compound & system & method & remark & Bader charge of Hf (ground state) [e] & Bader charge of Hf (with the core hole, counting its charge) [e] \\
\hline
clean m-HfO$_{2}$($\bar{1}$11) & surface Hf atom (bonded to 6 O and H; 0.9 Å below the adsorbate-free surface's top heavy atom) beside reacted B2H6 (rearranged), surface concentration Γ = 0.76 nm⁻² & r²SCAN on r²SCAN+rVV10 geometries & other products may be lower & 2.62 & 2.74 \\